DFT results

At the hybrid DFT (HSE06) level, Al3CrS6 [R3] shows a calculated band gap of 2.92 eV.
At the r²SCAN+U level, Sr3CoRuO6 [C2/c] shows a calculated band gap of 0.70 eV.
At the hybrid DFT (HSE06) level, PbSiSe3 [C2/m] shows a calculated band gap of 2.20 eV.
According to hybrid DFT (HSE06), Cu2CoSn3S8 [R-3m] has a calculated band gap of 0.77 eV.
According to DFT (r2SCAN), LaLu3S6 [P2_1/m] has a calculated band gap of 1.31 eV.
At the hybrid DFT (HSE06) level, RbTlHgCl4 [P2_1/m] shows a calculated band gap of 3.97 eV.
At the hybrid DFT (HSE06) level, C14H9IN4O2 [P2_1] shows a calculated band gap of 2.64 eV.
According to hybrid DFT (HSE06), ZrPSe [Immm] has a calculated band gap of 0.00 eV.